{"formula": "Ga", "sg": "Cmcm, No. 63", "case": "(0 1 0) surface plane, 8.0 Å thick film", "xc": "r²SCAN", "surface energy [J/m^2]": 0.75, "lab value": "Ga (Cmce): mean surface energy 0.767 J/m² (283 to 293 K)"}